Within DFT-r2SCAN, cubic Y3LuNi4Sb4 [P-43m, #215] is found to have a harmonic mean of the directional hole effective masses of 0.222 m₀, a maximum zone-centre vibrational frequency of the computational cell of 209.0 cm^-1 and a mixing energy relative to LuNiSb and YNiSb in the F-43m structure of 2.34 meV per atom.

A neutral Sc-on-Y antisite in monoclinic Y2Sc2InN5 [C2/m, #12] (30-atom host supercell, chemical potentials taken from the elemental phases) was studied in DFT-r2SCAN (remark: doubtful: it includes the strain energy of another functional's geometry), where its ΔEf equals -0.20 eV.

In4TeSeS2 [Cm] was studied in PET-MAD-S 1.6+D3(BJ) (machine-learned potential), where its lowest zone-center optical phonon frequency (negative if imaginary) equals 36.54 cm^-1.

trigonal Sr4Li4AlSn3 [P3m1, #156] was studied in DFT-PBEsol, where its volume equals 27.4 Å³ per atom.